1. non-crystalline SiO2 with 4.1 surface OH groups per square nanometer, reaction O-[C4H12NSi]* + Hf(MeCp)2Me2 → O-Hf(MeCp)2Me* + [C4H12NSi]Me (Hf(MeCp)2Me2 = dimethylbis(methylcyclopentadienyl)hafnium) at a full inhibitor layer of bis(dimethylamino)dimethylsilane (bound by SiMe2(NMe2)2 + H* → SiC4H12N* + C2H7N; 2.1 per nm²), lateral cell area 1.45 nm², under 10 Pa of gas: transition-state theory on HSE06-D3(BJ)//r2SCAN+rVV10 (remark: not checked against measurements; a higher saddle may lie on the way; from a constrained structure, not a true saddle; one patch of a glass that a learned potential made; the slab has a lower form; with estimated vibrations) log10 of the net rate per site in s⁻¹ at 150 °C, for this reaction in the absence of competing ones -26.4, log10 of the net rate per site in s⁻¹ at 250 °C, for this reaction in the absence of competing ones -22.0, log10 of the net rate per site in s⁻¹ at 350 °C, for this reaction in the absence of competing ones -18.9